Computed values

Q: What does r²SCAN+D3(BJ)-ATM give for HfSe$_2$I$_2$ [C2/m]?
A: The electron band mass is 0.77 m_0.

Task: estimate the r²SCAN+D4 result for GaBrI$_2$ [P$\bar{1}$].
Answer: electron band mass 1.25 m_0

Q: What does r²SCAN give for NaBTiO$_4$ [I$\bar{4}$]?
A: The electron band mass is 4.54 m_0.

Task: estimate the r²SCAN result for SrAg$_2$SeTe [P3m1].
Answer: electron band mass 0.14 m_0

Task: estimate the MGGAC result for Mg$_2$CdC$_3$N$_6$ [C2/m].
Answer: electron band mass 0.89 m_0

Task: estimate the HSE06 result for Pb$_2$CdSn$_3$S$_6$ [C2/m].
Answer: electron band mass 0.20 m_0

Q: What does HSE06 give for BaTaN$_3$ [Cmcm] (remark: doubtful)?
A: The electron band mass is 0.52 m_0.

Task: estimate the GGA-PBEsol result for Ti$_2$Si$_3$C$_5$ [I$\bar{4}$m2] (remark: doubtful: the gap is so narrow that the bands may be inverted).
Answer: electron band mass 0.39 m_0

Q: What does mTASK give for LiMgTeI [R3m]?
A: The electron band mass is 0.41 m_0.

Q: What does r²SCAN give for Ba2ZrPbO6 [Fm-3m]?
A: The electron band mass is 0.38 m_0.

Q: What does LDA give for Mg$_3$ZnO$_4$ [R$\bar{3}$m]?
A: The electron band mass is 0.33 m_0.

Q: What does v2-sregTM give for Ca$_2$NBr (calcium nitride bromide) [R3m]?
A: The electron band mass is 0.97 m_0.

Task: estimate the mBEEF result for BaSnTe2 [R-3m].
Answer: electron band mass 0.25 m_0

Task: estimate the r²SCAN result for MgCd$_2$ZnTe$_4$ [R3m].
Answer: electron band mass 0.13 m_0

Task: estimate the OFR2 result for AuVO$_3$ [R$\bar{3}$].
Answer: electron band mass 1.98 m_0

Task: estimate the GGA-PBEsol result for LiAgO$_2$ [C2/c].
Answer: electron band mass 1.06 m_0

Q: What does LDA give for Rb$_5$NaSOTe [P4mm]?
A: The electron band mass is 0.35 m_0.

Q: What does HSE06 give for In$_2$S$_2$Se [Imm2]?
A: The electron band mass is 0.20 m_0.

Task: estimate the r²SCAN result for AlVO4 [F-43m].
Answer: electron band mass 3.40 m_0

Q: What does r²SCAN give for KTlHfF$_6$ [P312]?
A: The electron band mass is 1.19 m_0.

Q: What does LDA give for RbPdO6Br [P312]?
A: The electron band mass is 1.74 m_0.

Q: What does HSE06 give for RbMgAgTe2 [I-4m2]?
A: The electron band mass is 0.19 m_0.

Task: estimate the GGA-PBEsol result for CsZnAs [P6$_3$/mmc].
Answer: electron band mass 0.05 m_0

Task: estimate the LDA result for GaSc$_3$AlN$_5$ [P1] (remark: doubtful).
Answer: electron band mass 1.36 m_0

Task: estimate the HLE16 result for Cd3Zn2Se2Te3 [R3m].
Answer: electron band mass 0.17 m_0

Q: What does GGA-PBEsol give for Mg$_4$ZnO$_5$ [R3m]?
A: The electron band mass is 0.31 m_0.

Q: What does MS2 give for MgZrIrIn [F$\bar{4}$3m]?
A: The electron band mass is 1.06 m_0.

Task: estimate the HSE06 result for SrNiCl$_6$ [R$\bar{3}$m] (remark: doubtful: it relaxed to a cell whose proportions differ from the given one's by over 8%).
Answer: electron band mass 0.60 m_0

Task: estimate the LDA result for NaAlI$_4$ (sodium tetraiodoaluminate) [I$\bar{4}$] (remark: doubtful).
Answer: electron band mass 0.41 m_0

Q: What does rev-vdW-DF2 give for MgGeO3 [P21/m]?
A: The electron band mass is 0.37 m_0.

Q: What does rVV10 give for Hf$_2$ZrS$_2$Se$_4$ [C2/m] (remark: doubtful)?
A: The electron band mass is 0.52 m_0.

Q: What does LDA give for CsBiTe$_2$ [R$\bar{3}$m]?
A: The electron band mass is 0.13 m_0.